Ca2 O3 V1 (P-3m1), gap: HSE06, wavelength: 589, thickness: 500
functional: r²SCAN+U with independent particles and HSE06's gap
optical absorption coefficient α at 589 nm: 0.00 per μm
theoretical maximum solar cell efficiency for a film 500 nm thick: 1.8 %
high-frequency dielectric constant ε_∞ in the independent-particle approximation: 4.10
constringence: 19.6